formula & system & functional & remark & shortest Pd–Pd bond length [Å] & Pd-Pd bond length (max) [Å] & Pd(surface)-C(adsorbate) bond distance [Å] & Pd(surface)-Ru(adsorbate) bond distance [Å] \\
\hline
pristine Pd(111) & surface Pd atom (bonded to 9 Pd, and to C and Ru of the adsorbate; 0.1 Å above the adsorbate-free surface's top heavy atom) beside intact adsorbed Ru(EtCp)2, adsorbate coverage of 0.95 per nm² & r2SCAN+rVV10 & partly dissociated, with a bond stretched by over 18% & 2.74 & 2.84 & 2.42 & 2.97 \\